Simulation summary

* SiH2I2* → SiH2I* + I* on Co/Si-terminated CoSi(100) with 1.9 Cp/nm² preadsorbed, 1.56 nm² cell: r2SCAN+rVV10//rev-vdW-DF2 (remark: the same calculation in rev-vdW-DF2 missed its lab check on clean surfaces' barriers; the barrier may be too high, as the path starts above the reactants' lowest state; the slab's lower magnetic state isn't used; the clean surface's cell may differ in width) energy of the transition state less that on the clean surface, both relative to the gas 0.57 eV
* reaction Ru(cymene)(tmm)* → Ru(CH2C(CH)CH2)(cymene)* + H* on Ru(0001) precovered with 5.0 O per nm², 1.59 nm² cell, cymene: p-cymene, tmm: trimethylenemethane: rev-vdW-DF2 (remark: this method missed its lab check on clean surfaces' barriers; the barrier may be too low, as DFT didn't follow the whole path; the clean surface's value is doubtful) energy of the transition state less that on the clean surface, both relative to the gas 0.31 eV